First-principles data

## Sr2HfTiO6 (space group No. 38), +1.5% equibiaxial strain in (001), other strain components zero
MACE-MPA-0 (machine-learned potential) results
E_strain: 6.512 meV atom⁻¹
average in-plane normal stress (+ tensile, − compressive): 4.994 GPa

## NaCl-type CuBr
DFT-LDA results
modulus of rigidity (Hill average): 19.03 GPa
isotropic Young's modulus in the Voigt–Reuss–Hill (VRH) scheme: 52.89 GPa
C11: 110.9 GPa
C12: 64.13 GPa
C44: 16.57 GPa
Hill-averaged Poisson ratio: 0.390

## Y3Sc3InN7 (space group No. 160)
GGA-PBE results
m_e*: 0.33 m_0

## TbAgMn6O8 (space group R3)
PBE+U results
formation energy: -1.89 eV per atom